Simulation summary

GGA-PBEsol predicts that tetragonal BaYSe2F (P4/mmm, #123) (remark: without LO-TO splitting) has a maximum zone-center phonon frequency (no LO-TO splitting) of 426 cm^-1.
GGA-PBEsol gives cubic CaIn3 (Pm-3m, #221) (remark: without LO-TO splitting) a maximum zone-center phonon frequency (no LO-TO splitting) of 185 cm^-1.
HSE predicts that TiNb2Pb (P42/mmc) (remark: without LO-TO splitting) has a maximum zone-center phonon frequency (no LO-TO splitting) of 258 cm^-1.
MACE-MPA-0 (machine-learned potential) gives monoclinic K2Mn2STeSe (Cm, #8) (remark: without LO-TO splitting) a maximum zone-center phonon frequency (no LO-TO splitting) of 333 cm^-1.
PET-MAD-S 1.6 (machine-learned potential) predicts that trigonal RbLiPbF6 (P312, #149) (remark: without LO-TO splitting) has a maximum zone-center phonon frequency (no LO-TO splitting) of 512 cm^-1.
MACE-MPA-0 (machine-learned potential) gives La2Ni2Ag (Cmmm) (remark: without LO-TO splitting) a maximum zone-center phonon frequency (no LO-TO splitting) of 140 cm^-1.
r²SCAN gives hexagonal potassium bismuthide (P6_3/mmc, #194) (under 1 GPa pressure) (remark: without LO-TO splitting) a maximum zone-center phonon frequency (no LO-TO splitting) of 139 cm^-1.
GFN1-xTB (tight binding) gives AgCu7 (Fm-3m) (remark: without LO-TO splitting) a maximum zone-center phonon frequency (no LO-TO splitting) of 185 cm^-1.